Q: What does HSE06 on r2SCAN geometries give for an O atom (bonded to 1 In and 2 Ga; 3.37 Å from the defect) at an O vacancy holding one H (charge -1; as H on metal; the missing O was bonded to 2 In and 1 Ga; nearest metals Ga at 1.8 Å, In at 1.8 Å, In at 2.0 Å, Ga at 3.2 Å and Ga at 3.2 Å) in amorphous 1:3:2 indium-gallium-zinc oxide (remark: such values missed their lab check; a learned potential made the glass; it may ionize in a larger cell; metals trap two of the electrons, and in HSE06 such forms are almost never as stable as charge +1)?
A: The quadrupole coupling C_Q of ¹⁷O is 4.58 MHz.

Q: What does r2SCAN give for an O atom (bonded to 2 In, 1 Ga and 1 Zn at 1.86 to 2.34 Å) in InGaZnO$_{4}$ in the amorphous state (sample 6, generated by quenching, no defect introduced) (remark: such values missed their lab check; a learned potential made the glass)?
A: The quadrupole coupling C_Q of ¹⁷O is -3.56 MHz and the field-gradient asymmetry η is 0.74.

Task: estimate the LAK on r2SCAN geometries result for an O atom (neighbours Ga at 1.82 Å (which has 5 O), Ga at 2.05 Å (4 O), In at 2.21 Å (4 O); 2.05 Å from the defect) at an O vacancy holding one H (charge -1; as H on metal; the missing O was bonded to 3 Ga; nearest metals Ga at 1.8 Å, Ga at 2.0 Å, Ga at 2.3 Å, In at 2.8 Å and Ga at 2.9 Å) in amorphous 1:4:1 indium-gallium-zinc oxide (remark: such values missed their lab check; a learned potential made the glass; metals trap two of the electrons, and in HSE06 such forms are almost never as stable as charge +1; includes a lasting rearrangement of the glass; the sign means little, as η is near 1).
Answer: quadrupole coupling C_Q of ¹⁷O -2.59 MHz and field-gradient asymmetry η 0.90

Q: What does r2SCAN give for an O atom (bonded to 1 In and 2 Zn; 2.62 Å from the defect) at interstitial H (charge -1; as a hydroxyl; nearest metals Zn at 2.2 Å, In at 2.4 Å, In at 2.6 Å, Ga at 2.7 Å and Zn at 3.2 Å) in amorphous 4:1:1 indium-gallium-zinc oxide (remark: such values missed their lab check; a learned potential made the glass; the structure isn't a minimum in HSE06; metals trap two of the electrons, and in HSE06 such forms are almost never as stable as charge +1; includes a lasting rearrangement of the glass)?
A: The quadrupole coupling C_Q of ¹⁷O is 4.70 MHz and the field-gradient asymmetry η is 0.84.